Calculated properties

RPBE + dilute-defect thermodynamics predicts that ScSi (Cmcm) (0.2 at.% excess Si) (remark: the same calculation in r2SCAN missed its lab check on diffusion in compounds) has an apparent activation energy for a-axis diffusion by the Sc vacancy mechanism at 300 °C, vacancy formation plus migration of 2.71 eV, an Ea = E_f + Em for diffusion along [100] mediated by Sc antisite-vacancy pairs at 300 °C, effective value of 11.69 eV, a Q_eff (E_f + Em) for diffusion via Sc interstitials, ∥ a, 300 °C of 7.61 eV and a Q_eff (E_f + Em) for diffusion via Si interstitials, ∥ a, 300 °C of 3.14 eV.